aluminum nitride, complex of a magnesium-for-aluminum substitution and a titanium-for-aluminum substitution, charge -1, spin 1/2, about Cs symmetry, nucleus: Al with 4 N at 1.84 to 1.90 Å, 3.12 Å from the atom with the most spin, mean of 2 alike by HSE06 (remark: the isotropic part lacks core polarization) => principal ²⁷Al hyperfine value (smallest in size) 6.30 MHz, principal ²⁷Al hyperfine value (middle in size) 6.48 MHz, principal ²⁷Al hyperfine value (largest in size) 9.12 MHz
α-Al2O3 in R-3c, Co on Al's site, charge -1, spin 3/2, about C3 symmetry, nucleus: Al with 6 O at 1.86 to 1.98 Å, 3.44 Å from the atom with the most spin, mean of 3 alike by HSE06 (remark: the isotropic part lacks core polarization) => principal ²⁷Al hyperfine value (smallest in size) 0.16 MHz, principal ²⁷Al hyperfine value (middle in size) 0.31 MHz, principal ²⁷Al hyperfine value (largest in size) 1.80 MHz